DFT results

- Rb2SrP2O7 in C2/c, #15: r2SCAN nearest neighbours (P–O) 1.51 Å, nearest neighbours (Sr–O) 2.48 Å, nearest neighbours (Rb–O) 2.86 Å
- LiNO3 (lithium nitrate) in R-3c, #167: r2SCAN nearest neighbours (N–O) 1.25 Å, nearest neighbours (Li–O) 2.14 Å
- Hf4TiC5 in I4/m, #87: r2SCAN nearest neighbours (Ti–C) 2.26 Å, nearest neighbours (Hf–C) 2.28 Å
- Ni4TiGeO8 in F-43m, #216: r2SCAN+U nearest neighbours (Ge–O) 1.79 Å, nearest neighbours (Ti–O) 1.83 Å, nearest neighbours (Ni–O) 2.05 Å
- Mn2SnO4 (manganese orthostannate) in Imma, #74: r2SCAN+U nearest neighbours (Sn–O) 2.04 Å, nearest neighbours (Mn–O) 2.05 Å
- SrLaMnTaO6 in Pc: r2SCAN+U nearest neighbours (Ta–O) 1.97 Å, nearest neighbours (Mn–O) 2.17 Å, nearest neighbours (La–O) 2.39 Å, nearest neighbours (Sr–O) 2.49 Å
- KGdTe4 in P4/nbm: r2SCAN+rVV10 nearest neighbours (Te–Te) 2.80 Å, nearest neighbours (Gd–Te) 3.22 Å, nearest neighbours (K–Te) 3.60 Å
- Cd2Zn2TeSe3 in C2, #5: r2SCAN+rVV10 nearest neighbours (Zn–Se) 2.45 Å, nearest neighbours (Zn–Te) 2.61 Å, nearest neighbours (Cd–Se) 2.64 Å
- GeV4Te8 in F-43m, #216: r2SCAN+rVV10 nearest neighbours (Ge–Te) 2.67 Å, nearest neighbours (V–Te) 2.67 Å
- Ca2FeGaO5 in Pnma, #62: r2SCAN+U nearest neighbours (Ga–O) 1.82 Å, nearest neighbours (Fe–O) 1.96 Å, nearest neighbours (Ca–O) 2.31 Å
- HgCdSe2 in Pmn21, #31: r2SCAN+rVV10 nearest neighbours (Cd–Se) 2.64 Å, nearest neighbours (Hg–Se) 2.66 Å
- Hg2ZnO3 in Cmc21, #36: r2SCAN nearest neighbours (Zn–O) 1.95 Å, nearest neighbours (Hg–O) 2.23 Å
- Ta2Co in I4/mcm, #140: r2SCAN nearest neighbours (Co–Co) 2.48 Å, nearest neighbours (Ta–Co) 2.60 Å
- AgBiSeS in P63mc, #186: r2SCAN+rVV10 nearest neighbours (Ag–S) 2.45 Å, nearest neighbours (Ag–Se) 2.70 Å, nearest neighbours (Bi–S) 2.77 Å
- La2Pt2O7 in Fd-3m, #227: r2SCAN nearest neighbours (Pt–O) 2.05 Å, nearest neighbours (La–O) 2.28 Å
- Ca2MgAsN in P4/mmm, #123: r2SCAN nearest neighbours (Mg–N) 2.09 Å, nearest neighbours (Ca–N) 2.40 Å, nearest neighbours (Ca–As) 3.18 Å
- M'-ytterbium tantalate: r2SCAN nearest neighbours (Ta–O) 1.87 Å, nearest neighbours (Yb–O) 2.26 Å
- U2O(PO4)2 (diuranium oxide phosphate) in Cmce, #64: r2SCAN+U nearest neighbours (P–O) 1.51 Å, nearest neighbours (U–O) 2.08 Å
- SmMg2H7 in P41212: r2SCAN nearest neighbours (Mg–H) 1.91 Å, nearest neighbours (Sm–H) 2.27 Å
- Pr2Sn2O7 in Fd-3m: r2SCAN nearest neighbours (Sn–O) 2.08 Å, nearest neighbours (Pr–O) 2.31 Å
- K3YSi2O7 in P63/mmc, #194: r2SCAN nearest neighbours (Si–O) 1.62 Å, nearest neighbours (Y–O) 2.25 Å, nearest neighbours (K–O) 2.81 Å
- BaAuSF in Cmme, #67: r2SCAN nearest neighbours (Au–S) 2.36 Å, nearest neighbours (Ba–F) 2.65 Å
- KCr(SO4)2 (chromium potassium sulfate) in P-3, #147: r2SCAN+U nearest neighbours (S–O) 1.45 Å, nearest neighbours (Cr–O) 1.97 Å, nearest neighbours (K–O) 2.89 Å
- Zn2SnGeP4 in I-4, #82: r2SCAN nearest neighbours (Ge–P) 2.34 Å, nearest neighbours (Zn–P) 2.36 Å, nearest neighbours (Sn–P) 2.51 Å